C$_{10}$H$_{12}$CuN$_4$O$_6$ in P-1 | r²SCAN+rVV10 | electron occupation of the 2p subshell per nitrogen atom: 3.7 | occupied N 2p band centre relative to the VBM: -5.58 eV | electron occupation of the 1s subshell per hydrogen atom: 0.5 | occupied H 1s band centre relative to the VBM: -6.83 eV
Ti$_8$Sn$_4$ON$_3$ in P-3m1 | r2SCAN | electron occupation of the 3d subshell per titanium atom: 2.8 | band center ε_3d − E$_F$ of occupied Ti states: -2.48 eV | electron occupation of the 5s subshell per tin atom: 1.4 | band center ε_5s − E$_F$ of occupied Sn states: -7.97 eV | electron occupation of the 5p subshell per tin atom: 2.9 | band center ε_5p − E$_F$ of occupied Sn states: -3.76 eV
MgVCo$_2$ in P4/mmm | r2SCAN | electron occupation of the 3d subshell per vanadium atom: 4.0 | band center ε_3d − E$_F$ of occupied V states: -2.52 eV | electron occupation of the 3d subshell per cobalt atom: 7.9 | band center ε_3d − E$_F$ of occupied Co states: -2.25 eV
MnAu$_4$In in P4/mmm | r2SCAN | electron occupation of the 3d subshell per manganese atom: 5.4 | band center ε_3d − E$_F$ of occupied Mn states: -3.48 eV | electron occupation of the 5d subshell per gold atom: 9.7 | band center ε_5d − E$_F$ of occupied Au states: -4.78 eV | electron occupation of the 5s subshell per indium atom: 1.3 | band center ε_5s − E$_F$ of occupied In states: -6.20 eV
BiGaO3 in R3c | r2SCAN | electron occupation of the 4p subshell per gallium atom: 0.8 | occupied Ga 4p band centre relative to the VBM: -4.10 eV | electron occupation of the 2p subshell per oxygen atom: 5.0 | occupied O 2p band centre relative to the VBM: -2.48 eV
NaEuCr2O8 in I-4m2 | r2SCAN | electron occupation of the 5d subshell per europium atom: 1.1 | occupied Eu 5d band centre relative to the VBM: -2.79 eV | electron occupation of the 4f subshell per europium atom: 6.1 | occupied Eu 4f band centre relative to the VBM: -0.79 eV | electron occupation of the 3d subshell per chromium atom: 3.9 | occupied Cr 3d band centre relative to the VBM: -3.63 eV
TiNb$_2$Zn in P4/mmm | r2SCAN | electron occupation of the 3d subshell per titanium atom: 2.9 | band center ε_3d − E$_F$ of occupied Ti states: -1.38 eV | electron occupation of the 4d subshell per niobium atom: 4.6 | band center ε_4d − E$_F$ of occupied Nb states: -1.80 eV | electron occupation of the 3d subshell per zinc atom: 9.9 | band center ε_3d − E$_F$ of occupied Zn states: -7.05 eV
Ca$_2$Pd$_4$Ge$_3$Si in P-4m2 | r2SCAN | electron occupation of the 3p subshell per silicon atom: 3.0 | band center ε_3p − E$_F$ of occupied Si states: -3.40 eV